Computed values

According to HISS, a Bi-on-Si substitution (next to 1 Ir, 4 Ni and 4 Pd) in IrPdNi₂Si₂ (iridium palladium nickel silicide) (P4mm, No. 99) (site fraction 1/8) has a density of states within about 0.4 eV of the Fermi level of 0.208 states/eV per atom. At the rev-vdW-DF2 level, an I-on-Se substitution (site 2 of 4) in Mo₄TaS₆Se₄ (Cm, No. 8) (site fraction 1/8) shows a density of states within about 0.4 eV of the Fermi level of 0.163 states/eV per atom.